Simulation summary

With r²SCAN, we obtain for an O atom (bonded to 3 Ga; 3.94 Å from the defect) at an O vacancy (charge 0; the missing O was bonded to 2 Ga and 1 Zn; nearest metals Ga at 1.1 Å, Zn at 2.1 Å, Ga at 2.8 Å, Ga at 3.0 Å and Ga at 3.2 Å) in am-InGaZnO4 (remark: such values missed their lab check; a learned potential made the glass) a quadrupole coupling C_Q of ¹⁷O of 6.29 MHz and a field-gradient asymmetry η of 0.24.